formula  space group  case  functional  average distance between Se and its 4 nearest neighbours [Å]
CuInSeS  Pmm2  1 + 1 superlattice  DFT (r2SCAN)  2.519